Computed values

## Fm-3m LaMg3(111) on P21/c BaO2H2(10-1)
r²SCAN+rVV10 results
remark: this method failed a lab check: work of separation
W_sep: 0.95 J m-2

## BeTe(001) covered by YGe
r2SCAN results
areal energy density of the interface: -0.16 J m-2

## TaC on β-Ga2O3(001)
r²SCAN with HSE06 band edges results
remark: this method failed its lab check
Schottky barrier height for electrons: -0.10 eV
Schottky barrier height for holes: 4.29 eV

## Al0.3125Ga0.6875As0.5P0.3125Sb0.1875/GaAs heterostructure grown on GaAs(001)
HSE06 + spin-orbit coupling results
conduction band offset ΔE_c (positive if lower in Al0.3125Ga0.6875As0.5P0.3125Sb0.1875): -0.335 eV
valence band offset ΔE_v (positive if lower in GaAs): -0.005 eV
calculated energy gap of Al0.3125Ga0.6875As0.5P0.3125Sb0.1875: 1.645 eV
calculated energy gap of GaAs: 1.304 eV

## film of amorphous Ti0.3Si0.7O2 on 4H-SiC
r2SCAN results
remark: a learned potential made the glass
gate insulator density ρ_ins: 2.359 g/cm³
optical dielectric constant of the insulator: 2.533

## Pn-3m SiC2N4(110) on I-42d ZnGeP2(110)
r²SCAN+rVV10 with HSE06 band edges results
valence band offset ΔE_v (positive if lower in ZnGeP2): -2.65 eV
conduction band offset ΔE_c (positive if lower in ZnGeP2): 1.05 eV

## film of amorphous Si0.7Al0.3O0.74N0.74 on single-layer MoS2
r2SCAN results
remark: a learned potential made the glass; this method failed its lab check
gate insulator density ρ_ins: 2.606 g/cm³
optical dielectric constant of the insulator: 2.988

## film of tetragonal MgF2(101) on tetragonal CdAs2(110)
r²SCAN+rVV10 with HSE06 band edges results
valence band offset ΔE_v (positive if lower in CdAs2): -6.46 eV
conduction band offset ΔE_c (positive if lower in CdAs2): 2.26 eV

## P4/mmm TaRu(101) on P-6m2 WN(0001)
r²SCAN+rVV10 results
W_sep: 6.16 J m-2
shortest interatomic distance across the interface: 2.41 Å
work function of TaRu minus that of WN: -0.62 eV

## hexagonal LaGa2(10-11) on tetragonal SrS2(112)
r²SCAN+rVV10 results
shortest interatomic distance across the interface: 2.35 Å
interface dipole: 0.16 eV

## amorphous Ti0.8Al0.2O1.9 on 4H-SiC
dielectric-dependent PBE0 results
remark: a learned potential made the glass
calculated E_g of the dielectric: 4.718 eV

## P substituting for Si at the TaSi2(10-10)/Si(001) interface, at a coverage of 1.12 × 10¹⁴ atoms cm⁻²
r2SCAN results
remark: the contact is strongly strained; the reference site may not be converged; an idealized interface; this method failed its lab check
impurity energy at the interface relative to the Si interior: -0.95 eV
segregation energy E_seg from the TaSi2 interior: -0.54 eV
solute partitioning energy from silicon into TaSi2: -0.41 eV

## trigonal V6C5(0001)/orthorhombic SrCO3(100) contact
r²SCAN+rVV10 with HSE06 band edges results
remark: this method failed a lab check: a barrier's change between two metals on one substrate
Schottky barrier height for electrons: 2.47 eV
Schottky barrier height for holes: 3.93 eV

## orthorhombic SrHfO3(010) on cubic RuAl(100)
r²SCAN+rVV10 results
remark: this method missed its lab check
out-of-plane ε_∞ of the film: 4.09

## film of monoclinic Ba3As14(010) on rhombohedral CdCN2(01-12)
r²SCAN+rVV10 with HSE06 band edges results
valence band offset ΔE_v (positive if lower in CdCN2): 0.74 eV
conduction band offset ΔE_c (positive if lower in CdCN2): -1.10 eV

## film of trigonal Hf2N2S(0001) on trigonal BaMg2Sb2(0001)
r²SCAN+rVV10 with HSE06 band edges results
valence band offset ΔE_v (positive if lower in BaMg2Sb2): -1.41 eV
conduction band offset ΔE_c (positive if lower in BaMg2Sb2): -0.83 eV

## Co(0001) on CaO(110) (rock salt structure)
r²SCAN+rVV10 results
equilibrium interfacial distance d_0: 2.35 Å

## Ga(010)/MoB2(01−12) (rhombohedral MoB2 type) stack
r²SCAN+rVV10 results
W_sep: 2.80 J m-2
Young–Dupré contact angle: 0 deg
equilibrium interfacial distance d_0: 1.40 Å

## two-layer MnPS4
r²SCAN+rVV10 results
interlayer normal stiffness: 47.1 GPa/nm
shear stiffness: 16.9 GPa/nm
spacing between the closest atomic planes of the two layers: 2.222 Å

## cubic SrTl(100) on stannite Cu2CdGeTe4(001)
r²SCAN+rVV10 results
remark: this method failed a lab check: work of separation
W_sep: 1.74 J m-2

## hexagonal Cr2AlC(0001) on C15 ZrW2(111)
r²SCAN+rVV10 results
W_sep: 6.13 J m-2
shortest interatomic distance across the interface: 2.52 Å
work function of Cr2AlC minus that of ZrW2: -0.19 eV

## bilayer with PbI2 on top of ZrNBr
r²SCAN+rVV10 with HSE06 band edges results
remark: this method failed a lab check: barrier for holes
valence band offset ΔE_v (positive if lower in PbI2): -0.215 eV

## Sn(100) on LaInO3(100) (orthorhombic perovskite structure)
r²SCAN+rVV10 results
equilibrium interfacial distance d_0: 2.05 Å

## film of cubic SnF3(111) on rhombohedral Ba3Nb2O8(0001)
r²SCAN+rVV10 with HSE06 band edges results
valence band offset ΔE_v (positive if lower in Ba3Nb2O8): 0.51 eV
conduction band offset ΔE_c (positive if lower in Ba3Nb2O8): -1.71 eV